First-principles data

PBEsol gives CuAu-ordered GaP0.5As0.5 (biaxially strained by -1% in the (001) plane) a bulk modulus B of 81 GPa.